| formula | space group | case | functional | remark | calculated band gap [eV] |
|---|---|---|---|---|---|
| ordered ZnSiP0.5SbAs0.5 | P1 | ordered P1 structure with 50% unlike-atom pairs | DFT (PBEsol) | - | 0.19 |
| SrPdCu4 | P-6m2 | +1.5% equibiaxial strain in (0001) | DFT (r2SCAN) | - | 0.00 |
| HI | Fm-3m | pressurized to 1.5 GPa | SCAN | - | 0.00 |
| SnS3 | P21/m | at 1.5 GPa | QSGW | - | 0.82 |
| CaYPTe | R3m | on the lattice of CaLaPTe | HSE06+SOC | - | 1.09 |
| Ag2Ge3 | P63/mmc | - | DFT (LDA) | - | 0.00 |
| ordered ZnSe0.125Te0.875 | Pmm2 | - | DFT (PBEsol) | - | 1.03 |
| CClAs | I4mm | - | DFT (LDA) | - | 2.90 |
| C6H28N6S6Sn2 | P-1 | - | DFT (r2SCAN) | - | 3.18 |
| ordered RbKAgAs0.5P0.5 | P1 | ordered P1 structure with 50% unlike-atom pairs | hybrid DFT (HSE06) | - | 1.88 |
| Ca5MgSe6 | P-62m | - | B3LYP | - | 3.61 |
| PtTi2Se2Te4 | P-6m2 | lattice parameters set to PtMo2Se2Te4 values | PBEsol+DMFT | - | 0.00 |
| MoRu5 | Cmmm | +1% equibiaxial strain in (001) | DFT (PBEsol) | - | 0.00 |
| CdSn3Se4 | R-3m | ordered R3m structure with 25% unlike-atom pairs | hybrid DFT (HSE06) | doubtful: the gap is so narrow that the bands may be crossed or inverted | 0.14 |
| HfSn2PtS8 | P3m1 | - | TM | - | 0.93 |
| FeCo4Ni2Pd | Pm | - | DFT (PBEsol) | - | 0.00 |